| Crystal | Space group | System | Method | Remark | Result |
|---|---|---|---|---|---|
| Al2Ga2SiO8 | C2/m | - | DFT (PBEsol) | - | average volume per atom 10 Å³ per atom |
| Mg2Cd4Se3Te3 | P3m1 | -2.4% uniaxial strain along [11-20] | r2SCAN meta-GGA | doubtful: the differences between the cells may be largely numerical noise or rounding | directionally averaged hole effective mass (harmonic mean) 0.337 m_0 |